* PtSeTe [P3m1, trigonal], under uniaxial strain of -1% in the [1-100] direction: r²SCAN+D3(BJ) average Poisson strain 0.427 %
* Al2GaPN4 [Pmm2, orthorhombic], at the lattice parameters of GaAl2BN4: vdW-DF-C09 density of states within about 0.2 eV of the Fermi energy 0.212 states/eV per atom